Computed values

We ran r²SCAN on BiAu3CaF2 (space group P-4m2, no. 115) and found that its heat of formation is -1.60 eV atom⁻¹.
We ran r2SCAN+rVV10 on TaSc2FeS6 (space group P2_1/m, no. 11) and found that its ρ is 4.41 g/cm^3, its energy above the convex hull of competing phases is 63 meV atom⁻¹, its cohesive energy E_c is 5.55 eV atom⁻¹ and its Fermi-level density of states is 0.13 per eV per atom.
We ran r²SCAN on zincblende Ge0.5Si0.5 and found that its heat of formation is 0.01 eV atom⁻¹.
When WV8Ge (space group Amm2, no. 38) is calculated with r²SCAN, the mean atomic volume is 13.7 Å3/atom.
We ran a learned potential, on a structure that the potential relaxed and DFT didn't on Pt2FeTb (space group P6_3/mmc, no. 194) and found that its MLIP-relaxed volume (no DFT relaxation) is 18.30 Å3/atom, its E_f (MLIP energy and geometry, not DFT-relaxed) is -0.696 eV atom⁻¹ and its MLIP energy above competing phases (MLIP-relaxed structure, no DFT relaxation) is 144 meV atom⁻¹.
We ran r2SCAN+U on Mn4ZnO5 (space group I-4, no. 82) and found that its mean atomic volume is 13.0 Å3/atom.
We ran r²SCAN on L12 Rh3Zr (space group Pm-3m, no. 221) and found that its modulus of rigidity is 121 GPa and its elastic modulus (E) is 308 GPa.
We ran r²SCAN on tetragonal SiS2 (space group I-42d) (no spin) and found that its calculated direct gap E_g^dir is 3.70 eV.